First-principles data

## α-cristobalite SiO2(101) with 4.9 single silanols per nm², band of the bend of OH bonded to Si (mixed with the rock of CH3 bonded to Si; Si-O stretch of OH bonded to Si; 2 modes per cell) at the reacting site after the step O-H* + SiMe3(NMe2) → O-SiMe3* + HNMe2, 1.6 nm² cell
r2SCAN+rVV10 results
remark: such values missed their lab check in r2SCAN+rVV10; the product may have lower forms
intensity-weighted band center in the harmonic approximation: 894 cm^-1